With GGA-PBEsol, we obtain for GdHO₂ (P2₁/m, monoclinic) a crystallographic density D_x of 6.973 g/cm³, a nearest-neighbor distance averaged over all atoms of 1.631 Å, a cell parameter a of 4.310 Å, a cell parameter along the b axis of 3.678 Å, a unit-cell edge length c of 6.033 Å and a ∠(a, c) of the conventional cell of 108.6 °.